Simulation summary

Compound	Symmetry	Method	Remark	Result
HfMo3Fe8	P3m1, trigonal	r²SCAN	-	bulk resistivity times mean free path along the axis where the product is largest 21.7 ×10⁻¹⁶ Ω m²; spin polarization of the current -33 %
Cs3La2DyS6	C2/m	r2SCAN+rVV10	4f levels left out	energy above hull (E_hull) 9 meV per atom; D_calc 4.60 g/cm3
HfPd	Pm-3m	r²SCAN	-	bulk modulus B 163 GPa
HfIrZn11	C2/m	r²SCAN	-	Hf-5d N(E_F) per eV per Hf atom 1.06; Ir-5d N(E_F) per eV per Ir atom 0.47; Zn-3d N(E_F) per eV per Zn atom 0.008
Sc2MgZrC	P4/mmm, tetragonal	r²SCAN	-	electronic density of states at the Fermi level N(E_F) 0.63 per eV per atom
Ag2MgAlTe4	I-4, tetragonal	r2SCAN+rVV10	-	V_zz at the Mg nucleus -0.14 ×10²¹ V/m²; asymmetry parameter of the electric field gradient at Mg 0.00; Mg NQCC (absolute value) 0.690 MHz; highest zero-field quadrupole resonance frequency of the Mg nuclei 0.207 MHz; V_zz at the Al nucleus 0.10 ×10²¹ V/m²; asymmetry parameter of the electric field gradient at Al 0.00
BaAg10Zn2	Fmmm, orthorhombic	r²SCAN	-	hyperbolic bandwidth 0.00 eV; mean imaginary part of the interband dielectric function from 800 to 2500 nm 53
LaRhGe2	Cmcm, orthorhombic	r²SCAN	-	electron occupation of the 4s subshell per germanium atom 1.4; centroid of the occupied Ge 4s PDOS (E_F = 0) -8.84 eV; electron occupation of the 4p subshell per germanium atom 2.7; centroid of the occupied Ge 4p PDOS (E_F = 0) -3.01 eV
SrNb5O8	P4/m, tetragonal	r²SCAN	-	Sr-4d N(E_F) per eV per Sr atom 0.022; Nb-4d N(E_F) per eV per Nb atom 0.28; O-2p N(E_F) per eV per O atom 0.034
AgAu6Sn2	C2/m	r²SCAN	-	electron occupation of the 4d subshell per silver atom 9.8; centroid of the occupied Ag 4d PDOS (E_F = 0) -4.89 eV; electron occupation of the 5d subshell per gold atom 9.7; centroid of the occupied Au 5d PDOS (E_F = 0) -4.51 eV; electron occupation of the 5s subshell per tin atom 1.8; centroid of the occupied Sn 5s PDOS (E_F = 0) -7.10 eV
SnIr2Te6	C2/m	r2SCAN+rVV10	-	ε″ (interband, 3 eV) 17; ε″ (interband, 5 eV) 8.3
Eu2SnBr6	R-3m, rhombohedral	r2SCAN+rVV10	-	D(E_F) with spin-orbit interaction 0.28 per eV per atom
K3NaRu2O8	C2/c	HSE	-	computed minimum vertical gap between the valence and conduction bands 2.59 eV
CsK2Fe3(P2O7)2Cl	P-1, triclinic	r2SCAN+U	-	mean Bader charge on cesium atoms 0.90 e; mean Bader charge on potassium atoms 0.88 e; mean Bader charge on iron atoms 1.53 e; mean Bader charge on phosphorus atoms 3.86 e; mean Bader charge on oxygen atoms -1.57 e; mean Bader charge on chlorine atoms -0.79 e
LiAc2SbO6	C2/m	r²SCAN	-	effective electron mass in the b direction 0.49 mₑ; electron mass in a direction 15° away from the perpendicular to the b–c plane 0.57 mₑ; m_e* (15° from [001]) 0.60 mₑ
MnAl2Si	P63/mmc, hexagonal	r²SCAN	-	real part of the dielectric function at 633 nm 10; imaginary part of the dielectric constant at a wavelength of 633 nm 9.0